Q: What does HSE06-D3(BJ)//r²SCAN+rVV10 with a ωB97M-V cluster correction give for the etch step (*Ge)SiF3 + *Ge-F → *Ge + *Ge + SiF4(g) (SiF4 leaving, with a neighbour's F; once the site has reacted with 2 F2; Ge in place of three of the site's Si neighbours) on Si(100)(2×1)-F, one F atop each dimer atom (periodic surface cell, 1.18 nm² in area) (remark: r2SCAN+rVV10 missed its lab check on barriers)?
A: The energy barrier is 0.65 eV and the backward barrier from the adsorbed product state is 0.94 eV.

Task: estimate the rev-vdW-DF2//r²SCAN+rVV10 result for the reaction O-[C5H13O2Si]* + Hf(NEtMe)4 → O-Hf(NEtMe)3* + [C5H13O2Si]NEtMe (Hf(NEtMe)4 = tetrakis(ethylmethylamido)hafnium) at a full inhibitor layer of trimethoxy(propyl)silane (bound by Si(nPr)(OMe)3 + H* → SiC5H13O2* + CH4O; 2.8 per nm²), less one molecule per cell, on amorphous SiO2 with 4.1 OH per nm² (1.45 nm² cell) (remark: not checked against measurements; crowded by its periodic images; one patch of a glass that a learned potential made; the slab has a lower form).
Answer: activation barrier from the adsorbed state 2.37 eV

Task: estimate the optB88-vdW//r²SCAN+rVV10 result for the reaction [C4H10N]H* + RuO4 → [C4H10N]ORuO2(OH)* at a full inhibitor layer of butylamine (bound by BuNH2 → C4H11N*; 1.7 per nm²) on amorphous Si3N4 with 4.3 NH2 and 4.3 NH per nm² (1.16 nm² cell) (remark: not checked against measurements; its edge-sharing tetrahedra may be unusually reactive; its electronic state is in doubt; one patch of a glass that a learned potential made; the adsorbed precursor is ionized, so this holds only at about one per cell; the slab has a lower form).
Answer: activation barrier from the adsorbed state 1.05 eV

Q: What does rev-vdW-DF2//r²SCAN+rVV10 give for the reaction Si2H6(g) → Si2H5* + H* (dissociative adsorption; Si2H5 goes to the Ge atom and H to the Si atom) at neighbouring atoms of two dimers in one row (bare Si and bare Ge) on adsorbate-free Si(001)-(2×1) (slab model with a 2.36 nm² lateral cell) (remark: r2SCAN+rVV10 missed its lab check on barriers; a state with two lone dangling bonds may have a lower, spin-polarized form)?
A: The activation energy from the adsorbed state is 0.47 eV, the TS energy vs. separated reactants is -0.11 eV, the reverse activation barrier E_a(rev) is 1.51 eV and the overall activation energy, largest rise from any state to a later one is 0.47 eV.

Q: What does r²SCAN+rVV10 give for the etch step (*Ge)2GeCl2 + HCl(g) → (*Ge)GeCl3 + *GeH (HCl breaking the Ge-Ge back bond; once the site has reacted with 1 Cl2) on Ge(100)(2×1)-Cl, one Cl atop each dimer atom (periodic surface cell, 1.28 nm² in area) (remark: this method missed its lab check on barriers; a lower path may exist; includes the strain of a crowded layer)?
A: The activation energy from the adsorbed state is 1.05 eV, the E_TS relative to the separated reactants is 0.90 eV, the barrier height for the reverse reaction is 1.48 eV and the overall energy barrier (largest energy rise from any state to any later state) is 1.05 eV.

Task: estimate the r²SCAN+rVV10 result for the ligand transfer F* + AlH(CH3)2 → H* + AlF(CH3)2, which hands H to a top Hf atom (originally bonded to 5 F and 1 O) on a-HfO2 with 6.7 F/nm² (periodic surface cell, 1.19 nm² in area) (remark: this method missed its lab check on barriers; a higher saddle may lie on the way; a lower path may exist; one patch of a glass that a learned potential made; the barrier may be largely the molecule's release from another site; the surface is metastable, as it has a lower form).
Answer: activation energy from the adsorbed state 1.15 eV, E_TS relative to the separated reactants -0.86 eV, backward barrier from the adsorbed product state 0.63 eV and overall barrier including desorption (largest rise from any state to a later one) 2.26 eV